Computed values

one gallium atom adsorbed on the bare (0001) face of β-phase Si3N4
functional: rev-vdW-DF2
remark: the same calculation in r2SCAN+rVV10 missed its lab check on metal adatoms; the adatom is metastable, as it's lower once it enters or rearranges the surface; the surface is metastable, as it has a lower form
Eb of the adatom relative to the free atom (negative = bound): -2.946 eV

one adsorbed S atom on the bare (110) surface of InP
functional: HSE06+D3(BJ)//r2SCAN+rVV10
remark: not checked against measurements; probably depends on the cell's size
Eb of the adatom relative to the free atom (negative = bound): -3.234 eV

one adsorbed Zn atom on the bare (110) surface of RuAl
functional: r2SCAN+rVV10
remark: this method missed its lab check on metal adatoms; the program warned about an electronic state; the slab's magnetism may be an artefact
Eb of the adatom relative to the free atom (negative = bound): -1.990 eV

W adatom on pseudomorphic 2 ML Ru/Ir(111)
functional: r2SCAN+rVV10
remark: this method missed its lab check on metal adatoms; the program warned about an electronic state; the added element's arrangement is assumed
Eb of the adatom relative to the free atom (negative = bound): -6.830 eV

Ta/Mo(110) (single adatom, 3% biaxial compression)
functional: r2SCAN+rVV10
remark: this method missed its lab check on metal adatoms
Eb of the adatom relative to the free atom (negative = bound): -6.969 eV

a single Ge adatom on Rh(100)
functional: RPBE
remark: not checked against measurements
Eb of the adatom relative to the free atom (negative = bound): -5.181 eV

a single Zr adatom on monolayer MoSe2
functional: rev-vdW-DF2
remark: the same calculation in r2SCAN+rVV10 missed its lab check on metal adatoms; a closer site of lower spin may have been missed; the adatom is metastable, as it's lower once it enters or rearranges the surface
Eb of the adatom relative to the free atom (negative = bound): -2.576 eV

one adsorbed Nb atom on the bare (100) surface of MgO
functional: GGA-PBEsol
remark: the same calculation in r2SCAN+rVV10 missed its lab check on metal adatoms
Eb of the adatom relative to the free atom (negative = bound): -1.735 eV

Au adatom on monolayer MoS2, biaxial tensile strain ε = 1.5%, single-adatom limit
functional: r2SCAN+rVV10
remark: this method missed its lab check on metal adatoms
Eb of the adatom relative to the free atom (negative = bound): -1.051 eV

one adsorbed Cr atom on the bare (110) surface of InAs
functional: HSE06+D3(BJ)//r2SCAN+rVV10
remark: the same calculation in r2SCAN+rVV10 missed its lab check on metal adatoms; the adatom is metastable, as it's lower once it enters or rearranges the surface; it lies within the top layers, so is no ordinary adatom
Eb of the adatom relative to the free atom (negative = bound): -2.090 eV

one adsorbed H atom on the bare (100) surface of ZrN
functional: r2SCAN+rVV10
remark: not checked against measurements; the program warned about an electronic state
Eb of the adatom relative to the free atom (negative = bound): -2.678 eV

isolated Zn_ad on pseudomorphic Zn_2ML/Cu(100)
functional: r2SCAN+rVV10
remark: this method missed its lab check on metal adatoms; the adatom is metastable, as it's lower once it enters or rearranges the surface; the adatom is partly embedded, or the surface buckles under it; the added element's arrangement is assumed
Eb of the adatom relative to the free atom (negative = bound): -1.459 eV